According to DFT (r2SCAN), tetragonal AgNiMg4 [P4/mmm, tetragonal] has an enthalpy of formation of -0.10 eV per atom.
According to DFT (r2SCAN), monoclinic Zn2O10Se2 [P21/c, monoclinic] has a μ0M of 0.11 T.
At the DFT (r2SCAN) level, Nb3S4 [P63/m] shows a Vzz at the Nb nucleus of -4.48 ×10²¹ V/m², a ηQ(Nb) of 0.27, an absolute value of eQV_zz/h at the niobium nucleus of 34.7 MHz and a highest ν_NQR(Nb) of 5.75 MHz.
At the r2SCAN+SOC level, NiPdPt2 [R-3m] shows a magnetocrystalline anisotropy coefficient of 5.99 MJ/m³, a magneto-crystalline anisotropy energy E_MCA of 2.1 meV per magnetic atom, a μ₀H_K of 39 T, a magnetic hardness parameter √(K/(μ₀M_s²)) of 7.13, a theoretical maximum energy product of 29 kJ/m³ and a spin magnetization μ₀M of 0.38 T.
At the DFT (r2SCAN) level, Ta5RuRh4 [P4/mmm] shows a real part ε1 of the complex permittivity for 633 nm light of 6.6 and an imaginary part of the dielectric function at 633 nm of 25.
According to DFT (r2SCAN), tetragonal AlIr4Y2Si3 [P-4m2, tetragonal] has a Fermi-level DOS including spin-orbit effects of 0.50 per eV per atom and an atomization energy per atom with SOC of 6.25 eV per atom.
According to DFT (r2SCAN), rhombohedral PdRh2MgSc4 [R-3m, rhombohedral] has a Vzz at the Pd nucleus of 1.55 ×10²¹ V/m², a ηQ(Pd) of 0.00, an absolute value of eQV_zz/h at the palladium nucleus of 24.7 MHz and a highest ν_NQR(Pd) of 7.42 MHz.
At the r2SCAN+rVV10 level, triclinic NbSe2Cl2 [P-1, triclinic] shows an elastic stiffness constant C45 of 2.2 GPa, an elastic stiffness constant C46 of 2.3 GPa and an elastic stiffness constant C56 of 0.8 GPa.